r2SCAN+rVV10 predicts that aluminium oxyhydroxide (No. 36) has an energy above the convex hull of 14 meV per atom, an atomization energy per atom of 5.48 eV/atom and a calculated density of 3.14 g cm⁻³. In experiments on AlO(OH) (phase not stated), the density is 3.03 g/cm³.
HSE06 gives gallium-site tin complexed with gallium-site tin (SnGa–SnGa) in zinc-blende gallium arsenide (No. 216) a complex binding energy ((Sn_Ga-Sn_Ga)•• from Sn_Ga• + Sn_Ga•, positive if bound) of -0.29 eV.
r2SCAN+rVV10 with HSE06 band edges predicts that a hydrogen interstitial defect (H_i) in 1T-zirconium disulfide (growth conditions giving the lowest defect formation energy) (remark: further charges may be stable) has an energy of defect formation with the Fermi level at the gap centre of 0.76 eV.
r2SCAN with HSE06 band edges gives a strontium-on-barium antisite defect (SrBa) in Ba2SrO3 (No. 71) (growth conditions giving the lowest defect formation energy) a ΔE_f(q = +1) with the Fermi energy at the VBM of -0.20 eV and a ΔE_f(q = 0) with the Fermi energy at the VBM of -0.09 eV.
r²SCAN predicts that the (001) surface of Ag2(O2)F3 (P-1) (ending in O over O) has a WF of 6.17 eV.
r²SCAN predicts that a (1 1 1)-oriented surface of full-Heusler Fe2VGa (terminated by half a layer of Fe over V) has a WF of 3.84 eV.
r2SCAN with HSE06 band edges predicts that La on Sr's site in Sr5Ti2N6 (C2/c) (site 8f at 0.16 0.38 0.72) (remark: further charges may be stable) has a number of unpaired electrons in the +1 charge state of 0.00 and a number of unpaired electrons in the 0 charge state of 1.
r²SCAN gives a (10-10)-oriented surface of LiGaGe (No. 186) (terminated by half a layer of Li over GaGe) a surface energy per unit area of 0.75 J m⁻².
DD-RSH-CAM predicts that a hydrogen interstitial defect (H_i) in BiScS3 (No. 11) has a (+1/-1) CTL above the VBM of 1.71 eV and a (+1/-1) CTL below the CBM of 0.31 eV.
r²SCAN gives a (1 1 0)-oriented surface of orthorhombic ruthenium diboride (terminated by B over Ru) a surface energy per unit area of 2.19 J m⁻².
r²SCAN gives a (0 1 0)-oriented surface of Ba2RuF8 (No. 12) (terminated by 2 F over Ba2RuF4, from the bulk band edges) a CBM depth below vacuum of 5.01 eV.
r2SCAN+rVV10 gives a (1 1 0)-oriented surface of C4H8Cl2NpO3 (No. 15) (terminated by H (out of HC) over H, C, half a layer of H, half a layer of C, half a layer of H, C, O, C (out of HC) and O) a surface energy per unit area of 0.14 J m⁻².
HSE06 predicts that C on Si's site next to interstitial F in alpha-quartz SiO2 (P3221) (remark: C_Si–F_i can rearrange into a lower defect) has a total spin moment for q = -2 of 1 Bohr magnetons.
r2SCAN with HSE06 band edges gives Cr on Ge's site in Sr7GeN6 (Pbcn) (remark: further charges may be stable) a luminescence band width at room temperature for capture of a hole by the defect with charge +1 of 0.41 eV.
r2SCAN+rVV10 with HSE06 band edges gives Cd on Hg's site in HgCdTe2 (P-4m2) (in the growth that favours it most) an energy of defect formation with the Fermi level at the gap centre of -0.01 eV.
r2SCAN with HSE06 band edges predicts that the nitrogen self-interstitial (N_i) in GaAl7N8 (No. 8) (growth conditions giving the lowest defect formation energy) has an energy of defect formation with the Fermi level at the gap centre of 5.94 eV.